Calculated properties

amorphous In-Zn oxide (In:Zn = 5:1), In atom (with a share of the trapped electrons; neighbours O at 2.14, 2.18, 2.26 and 2.28 Å; nearest metal In at 2.90 Å; 1.95 Å from the defect) at an O vacancy (charge 0; the missing O was bonded to 4 In; nearest metals In at 1.9 Å, In at 1.9 Å, In at 2.3 Å, In at 2.4 Å and In at 3.8 Å); HSE06 on r2SCAN geometries (remark: such values missed their lab check, which had only other elements; a learned potential made the glass; it may ionize in a larger cell; the sign means little, as η is near 1); ¹¹⁵In NQCC (C_Q) 185 MHz; electric field gradient asymmetry parameter 0.99
amorphous InGaO_x (In/Ga = 2/1), In atom (bonded to 6 O; 3.40 Å from the defect) at an O vacancy holding one H (charge +1; as H on metal; the missing O was bonded to 2 In and 1 Ga; nearest metals In at 1.9 Å, Ga at 2.0 Å, In at 2.5 Å, In at 3.4 Å and In at 3.4 Å); HSE06 on r2SCAN geometries (remark: such values missed their lab check, which had only other elements; a learned potential made the glass); ¹¹⁵In NQCC (C_Q) 130 MHz